{"formula": "reaction C2H5* + O* → CH3CH* + OH* on the Ir(100) surface", "xc": "harmonic transition-state theory on RPBE//rev-vdW-DF2", "base-10 logarithm of the per-site forward rate constant in s⁻¹ at 200 °C and unit coverages": 6.2, "base-10 logarithm of the per-site forward rate constant in s⁻¹ at 300 °C and unit coverages": 7.2, "base-10 logarithm of the per-site forward rate constant in s⁻¹ at 400 °C and unit coverages": 8.0, "log10 of the backward rate constant in site⁻¹ s⁻¹ at 300 °C and unit coverages": 4.0}
{"formula": "elementary step *CO → *C + *O on Rh(211) in the presence of 9.4 preadsorbed CO per nm²", "case": "in-plane cell area 1.07 nm²", "xc": "harmonic transition-state theory on rev-vdW-DF2", "remark": "this method missed its lab check on clean surfaces' barriers; the barrier may be too high, as the path starts above the reactants' lowest state", "base-10 logarithm of the forward reaction rate constant in s⁻¹ at 200 °C": -13.7, "base-10 logarithm of the forward reaction rate constant in s⁻¹ at 300 °C": -9.1, "base-10 logarithm of the forward reaction rate constant in s⁻¹ at 400 °C": -5.9, "log10 of the backward rate constant in site⁻¹ s⁻¹ at 300 °C and unit coverages": 0.2, "log10 of the reactive uptake coefficient at 300 °C, excluding site blocking by the layer": -12.1}